Task: estimate the vdW-DF2 result for Pb2Sn2Se2TeS [Pmm2] (remark: doubtful: the cell and its end members may not have kept one structure).
Answer: mixing enthalpy with respect to Pmm2 PbSnSeTe and Pmm2 PbSnSeS 15.20 meV per atom